C₅Co₂NZr₆ [Pmmm, no. 47]
functional: DFT-PBEsol
shear modulus: 141 GPa
Young's modulus: 349 GPa

MgO₂V [C2/m, no. 12]
functional: r²SCAN+U
shear modulus: 118 GPa